| Compound | Symmetry | System | Functional | Result |
|---|---|---|---|---|
| Ru0.25Mn0.75Si | P213 | random alloy | r2SCAN meta-GGA | mixing energy 4.6 meV/atom; interaction parameter 0.050 eV per shared site; net spin moment 0.88 μB/atom; density 6.38 g/cm³; volume above Vegard's law 1.5 % |
| In$_{1.25}$Sc$_{0.75}$O$_3$ | Ia$\bar{3}$, No. 206 | disordered solid solution | r2SCAN meta-GGA | mixing energy 23.0 meV/atom; interaction parameter 0.245 eV per shared site; density 5.90 g/cm³; volume above Vegard's law 0.2 % |
| HgSe$_{0.119}$Te$_{0.881}$ | P3$_2$21, No. 154 | disordered solid solution | r2SCAN+rVV10 | mixing energy 3.9 meV/atom; interaction parameter 0.075 eV per shared site; density 8.83 g/cm³; volume above Vegard's law 0.3 % |
| Mn$_5$Si$_{2.25}$Ge$_{0.75}$ | P6$_3$/mcm, No. 193 | disordered solid solution | r2SCAN meta-GGA | mixing energy 4.7 meV/atom; interaction parameter 0.066 eV per shared site; net spin moment 1.78 μB/atom; density 6.28 g/cm³; volume above Vegard's law -0.1 % |